## BiLi2Mg [P4/mmm]
RPBE results
density of electronic states g(E) within roughly 0.4 eV on either side of the Fermi level: 0.253 states/eV per atom

## AgCl2Li [P4/mmm]
GW (G0W0 from PBEsol) results
computed bandgap energy: 2.8 eV